Simulation summary

| formula | symmetry | case | theory | lowest optical phonon at the zone centre (negative if imaginary) [cm⁻¹] |
|---|---|---|---|---|
| O9 Sr3 Ti1 Zr2 | #65 | - | DFT-PBEsol | -178.8 |
| N8 Pb3 Si3 | #174 | - | MACE-MPA-0 (machine-learned potential) | -97.46 |
| zinc-blende InAs | - | biaxially strained by -2.4% in the (001) plane | DFT-PBE | 204.2 |
| Hf2 K1 La1 O6 | #25 | - | MACE-MPA-0 (machine-learned potential) | 42.81 |